First-principles data

r2SCAN+rVV10//rev-vdW-DF2 run on reaction Ru(chd)* → Ru* + chd* on Ru(0001), chd: 1,3-cyclohexadiene (remark: this method puts whole depositions too far uphill) finished: ΔrE for separately adsorbed species = -0.24 eV
transition-state theory on ωB97M-V//r2SCAN+rVV10 run on amorphous SiO2 with 4.1×10¹⁴ OH/cm², reaction O-H* + Ru(EtCp)2 → O-Ru(EtCp)* + EtCpH (Ru(EtCp)2 = bis(ethylcyclopentadienyl)ruthenium) at a full inhibitor layer of benzotriazole (bound by benzotriazole + OH* → C6H4N3* + H2O; 2.1 per nm²), less one molecule per cell,, 1.45 nm² cell, gas at 10 Pa (remark: not checked against measurements; one patch of a glass that a learned potential made; the product can fall back, so it assumes a further step that takes 1 s; the reference layer relaxed to a lower form; the slab has a lower form; with estimated vibrations) finished: log10 of the net turnover frequency in s⁻¹ at 150 °C, neglecting competing reactions = -16.6, log10 of the net turnover frequency in s⁻¹ at 250 °C, neglecting competing reactions = -13.2, log10 of the net turnover frequency in s⁻¹ at 350 °C, neglecting competing reactions = -10.9
PBE0-D3(BJ)//ωB97X-D3(BJ) run on gas-phase dissociative ionization e⁻ + HfH(NMe2) → Hf(NMe2) + H⁺ + 2 e⁻ (remark: not checked against measurements; the spin-orbit correction may lower a closed shell slightly too much) finished: reaction threshold energy from thermochemistry at 0 K = 16.49 eV
a collision-limit estimate on ωB97M(2)//PBE0-D3(BJ) run on gas-phase reaction GeH3Me → GeH2Me + H (remark: not checked against measurements) finished: log10 of the upper limit to the high-pressure-limit rate constant (s⁻¹) at 200 °C = -22.2, log10 of the upper limit to the high-pressure-limit rate constant (s⁻¹) at 300 °C = -15.3, log10 of the upper limit to the high-pressure-limit rate constant (s⁻¹) at 400 °C = -10.4
scalar-relativistic r2SCAN run on an isolated pair of neutral B and Ca atoms, lowest electronic state found finished: highest occupied orbital eigenvalue εH at 0.1 Å = -3.55 eV, highest occupied orbital eigenvalue εH at 0.125 Å = -3.60 eV, highest occupied orbital eigenvalue εH at 0.15 Å = -3.70 eV, highest occupied orbital eigenvalue εH at 0.2 Å = -3.82 eV, highest occupied orbital eigenvalue εH at 0.25 Å = -3.79 eV, highest occupied orbital eigenvalue εH at 0.3 Å = -3.73 eV
transition-state theory on PBEsol with r2SCAN+rVV10's prefactor run on a single W adatom on one layer of pseudomorphic Pt on W(110) (remark: not checked against measurements; the added element's arrangement is assumed) finished: rate constant k_hop(25 °C) per path, easiest direction = 1.8e-10 s⁻¹, rate constant k_hop(100 °C) per path, easiest direction = 5.4e-06 s⁻¹, rate constant k_hop(250 °C) per path, easiest direction = 0.67 s⁻¹, rate constant k_hop(400 °C) per path, easiest direction = 450 s⁻¹
r2SCAN with HSE06 band edges run on cubic calcium fluoride (CaF2) (space group Fm-3m), hafnium dopant on a calcium site (remark: a further charge may be stable) finished: highest stable charge q = 2 e, lowest stable defect charge state = -2 e
CCSD(T)//ωB97X-D3(BJ) run on the gas-phase dissociative ionization e⁻ + InMe(tBu) → InMe + tBu⁺ + 2 e⁻ (remark: not checked against measurements) finished: reaction threshold energy from thermochemistry at 0 K = 7.49 eV
LAK on r2SCAN geometries run on hexagonal SiC (4H, P6₃mc) containing 3.8×10²⁰ As atoms/cm³ in place of 0.781% of the C atoms, periodic array of neutral dopants, site beside 4 Si (hexagonal), at the undoped r2SCAN lattice, site symmetry 3m, no spin-orbit coupling (remark: not checked against measurements; another form is close in energy, and other methods may prefer it) finished: Ω_cell × rms electron–dopant matrix element Mkk′ for k and k′ 1.18 Å⁻¹ apart at 0.00 eV from the band edge = 170 eV Å³
r2SCAN+rVV10//rev-vdW-DF2 run on TiHBr3(a) + H(a) → TiBr3(a) + H2(a) on Al3Ti(110) (Al-terminated) (remark: the same calculation in rev-vdW-DF2 missed its lab check; the saddle is only one stage's, and another may be higher; DFT didn't follow the whole path) finished: activation energy relative to the separately adsorbed reactants = 0.91 eV
r2SCAN run on low-density amorphous structure of InGaZnO4 at 5.24 grams per cubic centimetre, Zn atom (bonded to 4 O; 2.62 Å from the defect) at an O vacancy holding one H (charge +1; as H on metal; the missing O was bonded to 2 Ga and 1 Zn; nearest metals Ga at 1.8 Å, Ga at 1.9 Å, Zn at 2.6 Å, Zn at 3.0 Å and Zn at 3.2 Å) (remark: not checked against measurements; a learned potential made the glass; without the cell's charged background, about 0.2 eV higher per unit of positive charge; with the core hole its sign may differ) finished: ΔEB(Zn 1s, initial state) with respect to the pristine-film Zn average = 0.27 eV, initial-state Zn 1s core-level shift (CLS) from the same atom's binding energy in the pristine structure = 0.54 eV
PBE0-D3(BJ) run on the gas-phase reaction GaEt3(NH2Me) → GaEt3 + MeNH2 finished: r(Ga-N), leaving ligand, reactant geometry = 2.164 Å, overall Wiberg-Mayer bond order between the leaving ligand and the rest of the complex = 0.41, relaxed force constant of the breaking bond = 76 N/m, Bader fragment charge of the leaving ligand before dissociation = 0.10 e, bond snapping energy (electronic, unrelaxed fragments) = 108 kJ mol⁻¹
r2SCAN+rVV10 run on Si(111), with one Cl on each top Si atom, etch step (*Si)3SiCl + Cl(g) → (*Si)2SiCl2 + *Si• (Cl• breaking the Si-Si back bond), 1.15 nm² cell (remark: its electronic state is in doubt; the etchant has already bound at the start; the saddle may be that of another motion; without the halogen atom's spin-orbit coupling) finished: ΔZPE‡ (separated reactants → TS) = 0.01 eV
r2SCAN on r2SCAN+rVV10 geometries run on O-covered Mo(110) (0.50 ML, threefold sites, 2×1), N atom (in C9H17HfN2; bonded to 2 C and Hf, and to Mo of the surface) of reacted HfCp(NMe2)3 (split into C9H17HfN2 (on Mo and O) and C2H6N (on Mo)), coverage 0.89 per nm² (remark: other products may be lower) finished: Bader charge on N in the ground state = -1.26 e, net Bader charge of the core-ionized nitrogen atom, core-hole charge included = -1.20 e, Bader electrons gained by the adsorbate upon core-hole creation (overestimates the charge transfer) = 0.53
ωB97M-V/SMD//B3LYP-D4 run on the aqueous cleavage of the Si-O bond of SiF3-OSiH3 (a cluster model of SiO2) by water, 3 further explicit waters, in pure water, associative path (remark: this method missed its lab check) finished: gas-phase electronic term ΔE‡_gas of the Gibbs energy of activation at 25 °C = 6.2 kJ mol⁻¹, continuum solvation contribution to the Gibbs energy of activation at 25 °C = -18.3 kJ mol⁻¹, zero-point component ΔE_ZPE of the Gibbs activation energy at 25 °C = 0.3 kJ mol⁻¹, thermal enthalpy correction to ΔG‡ (excluding ZPE) at 25 °C = 2.4 kJ mol⁻¹, entropic barrier −TΔS‡ at 25 °C = 37.5 kJ mol⁻¹
LAK on r2SCAN geometries run on amorphous indium gallium zinc oxide with an atomic ratio of In:Ga:Zn = 1:3:6, In atom (bonded to 5 O; to 6 O without the defect; 2.82 Å from the defect) at an O vacancy (charge 0; the missing O was bonded to 1 In, 2 Ga and 1 Zn; nearest metals Ga at 1.6 Å, Ga at 1.7 Å, Zn at 1.8 Å, In at 2.8 Å and Ga at 3.2 Å) (remark: such values missed their lab check, which had only other elements; a learned potential made the glass; the sign means little, as η is near 1) finished: QCC C_Q for In-115 = -333 MHz